First-principles data

Q: What does rev-vdW-DF2 give for Ge2YGaTe5 (space group R3m)?
A: The density is 5.930 g/cm³, the mean distance to the nearest neighbour is 2.887 Å, the lattice constant a is 4.177 Å, the lattice constant c is 52.36 Å and the mean distance from the Y site to its 6 nearest neighbours is 3.055 Å.

Q: What does DFT (PBEsol) give for Cd2Ta2O7 (space group Fd-3m) (+1.5% biaxial strain in the (110) plane)?
A: The density is 8.111 g/cm³, the mean distance to the nearest neighbour is 2.051 Å, the shortest distance from O to its first shell of neighbours is 1.955 Å, the longest distance from O to its first shell of neighbours is 2.281 Å and the strain normal to the (110) plane is -1.078 %.

Q: What does DFT (PBEsol) give for Hf₃GeO₈ (space group P4̄m2)?
A: The density is 9.492 g/cm³, the mean distance to the nearest neighbour is 2.005 Å, the lattice constant a is 3.507 Å, the lattice constant c is 10.47 Å and the mean distance from the Ge site to its 4 nearest neighbours is 1.965 Å.

Q: What does DFT (PBE) give for Ni₂Lu Laves phase (space group Fd3̄m) (+0.8% uniaxial strain parallel to [001])?
A: The density is 10.90 g/cm³, the mean distance to the nearest neighbour is 2.642 Å, the shortest distance from Lu to its first shell of neighbours is 2.931 Å, the longest distance from Lu to its first shell of neighbours is 3.070 Å and the mean transverse strain is -0.279 %.

Task: estimate the DFT (PBEsol) result for P2O3 (space group P-3m1).
Answer: density 2.164 g/cm³, mean distance to the nearest neighbour 1.630 Å, lattice constant a 3.828 Å and mean distance from the P site to its 7 nearest neighbours 2.296 Å
Measurements on P2O3 (monoclinic, P21/m) find a density of 2.136 g/cm³ (293 K).

Task: estimate the DFT (PBEsol) result for TaWGeSi₃ (space group P4mm).
Answer: density 10.10 g/cm³, mean distance to the nearest neighbour 2.643 Å, lattice constant a 3.257 Å, lattice constant c 8.083 Å and mean distance from the Ta site to its 10 nearest neighbours 2.678 Å

Task: estimate the DFT (r2SCAN) result for ZrSnO₃ (space group P4mm).
Answer: density 5.918 g/cm³, mean distance to the nearest neighbour 2.092 Å, lattice constant a 4.074 Å, lattice constant c 4.360 Å and mean distance from the Sn site to its 4 nearest neighbours 2.420 Å

Task: estimate the DFT (PBEsol) result for Li2VNbSe6 (space group P4/m).
Answer: density 4.998 g/cm³, mean distance to the nearest neighbour 2.529 Å, lattice constant a 6.511 Å, lattice constant c 4.950 Å and mean distance from the V site to its 6 nearest neighbours 2.454 Å

Task: estimate the DFT (r2SCAN) result for ZrO2 (space group C2/m).
Answer: density 4.584 g/cm³, mean distance to the nearest neighbour 2.008 Å, lattice constant a 13.27 Å, lattice constant b 3.986 Å, lattice constant c 7.064 Å and β of the conventional cell 107.2 °
Experiment gives ZrO2 (monoclinic, P21/c) a density of 5.65 g/cm³.

Task: estimate the rev-vdW-DF2 result for Nb2S2SeTe (space group P3m1).
Answer: density 5.825 g/cm³, mean distance to the nearest neighbour 2.550 Å, lattice constant a 3.450 Å, lattice constant c 12.63 Å and mean distance from the Nb site to its 6 nearest neighbours 2.594 Å

Task: estimate the DFT (LDA) result for Mn₂CO (space group R3̄m).
Answer: density 6.790 g/cm³, mean distance to the nearest neighbour 1.992 Å, lattice constant a 2.852 Å, lattice constant c 14.36 Å and mean distance from the Mn site to its 6 nearest neighbours 2.040 Å

Q: What does DFT (r2SCAN) give for Y2Ga3N5 (space group Immm)?
A: The density is 6.458 g/cm³, the mean distance to the nearest neighbour is 2.177 Å, the lattice constant a is 3.175 Å, the lattice constant b is 4.677 Å, the lattice constant c is 15.83 Å and the mean distance from the Ga site to its 6 nearest neighbours is 2.239 Å.

Task: estimate the DFT (PBE) result for GePbCSn (space group P4̄m2).
Answer: density 7.049 g/cm³, mean distance to the nearest neighbour 2.446 Å, lattice constant a 4.030 Å, lattice constant c 11.91 Å and mean distance from the Pb site to its 2 nearest neighbours 2.397 Å

Task: estimate the DFT (PBEsol) result for Nb₂O₅ (diniobium pentoxide) (space group I4/mmm).
Answer: density 3.395 g/cm³, mean distance to the nearest neighbour 1.898 Å, lattice constant a 5.210 Å, lattice constant c 9.581 Å and mean distance from the Nb site to its 5 nearest neighbours 1.906 Å
As measured, Nb2O5 (phase not stated) has a density of 4.568 g/cm³ (single crystal, specific gravity, crystals from hydrosulphate fusion).

Q: What does DFT (PBE) give for C (space group Fd-3m) (+4.5% uniaxial strain along [001])?
A: The density is 3.371 g/cm³, the mean distance to the nearest neighbour is 1.567 Å, the shortest distance from C to its first shell of neighbours is 1.567 Å, the longest distance from C to its first shell of neighbours is 1.567 Å and the mean transverse strain is -0.367 %.
When unstrained C (diamond, Fd-3m) is measured, the density is 3.52 g/cm³ (300 K).

Q: What does DFT (PBE) give for AlSc₆YN₈ (space group C2/m)?
A: The density is 4.443 g/cm³, the mean distance to the nearest neighbour is 2.187 Å, the lattice constant a is 10.12 Å, the lattice constant b is 4.566 Å, the lattice constant c is 8.979 Å and the β of the conventional cell is 116.3 °.

Q: What does DFT (PBEsol) give for GaBSF₄ (space group F4̄3m)?
A: The density is 3.690 g/cm³, the mean distance to the nearest neighbour is 1.831 Å, the lattice constant a is 6.976 Å and the mean distance from the Ga site to its 16 nearest neighbours is 2.939 Å.

Q: What does DFT (r2SCAN) give for GeGa₂Te₄ (space group I4̄m2)?
A: The density is 6.245 g/cm³, the mean distance to the nearest neighbour is 2.789 Å, the lattice constant a is 5.821 Å, the lattice constant c is 11.34 Å and the mean distance from the Ga site to its 6 nearest neighbours is 2.866 Å.

Task: estimate the PBE+D3(BJ) result for GeSSe (space group P3m1).
Answer: density 4.899 g/cm³, mean distance to the nearest neighbour 2.480 Å, lattice constant a 3.506 Å, lattice constant c 5.849 Å and mean distance from the Ge site to its 6 nearest neighbours 2.493 Å
Experiment gives GeSSe (α) a density of 4 g/cm³.

Q: What does DFT (PBE) give for spinel Sn3N4 (space group Fd-3m)?
A: The density is 7.173 g/cm³, the mean distance to the nearest neighbour is 2.146 Å, the lattice constant a is 9.139 Å and the mean distance from the Sn site to its first shell of neighbours is 2.184 Å.
In the lab, it shows a density of 7.42 g/cm³ (γ, spinel) and a = 9.037 Å (γ, spinel).

Q: What does DFT (PBEsol) give for zincblende hafnium(III) nitride?
A: The density is 11.14 g/cm³, the mean distance to the nearest neighbour is 2.105 Å, the lattice constant a is 4.860 Å and the shortest distance from Hf to another atom is 2.105 Å.
Experimentally, HfN (Fm-3m) has a density of 14 g/cm³ (theoretical density).

Task: estimate the DFT (PBE) result for Zr₂SnBaO₆ (space group Pmm2).
Answer: density 5.894 g/cm³, mean distance to the nearest neighbour 2.168 Å, lattice constant a 4.196 Å, lattice constant b 8.395 Å, lattice constant c 4.275 Å and mean distance from the Ba site to its 8 nearest neighbours 2.883 Å

Q: What does DFT (PBE) give for Ta₂CN (space group Pmmm)?
A: The density is 14.57 g/cm³, the mean distance to the nearest neighbour is 2.201 Å, the lattice constant a is 3.138 Å, the lattice constant b is 6.317 Å, the lattice constant c is 8.920 Å and the mean distance from the Ta site to its 6 nearest neighbours is 2.228 Å.

Task: estimate the DFT (LDA) result for InAg₄Y (space group F4̄3m) (-1.5% (001) biaxial strain).
Answer: density 9.506 g/cm³, mean distance to the nearest neighbour 2.817 Å, shortest distance from Ag to its first shell of neighbours 2.656 Å, longest distance from Ag to its first shell of neighbours 2.717 Å and strain normal to the (001) plane 1.709 %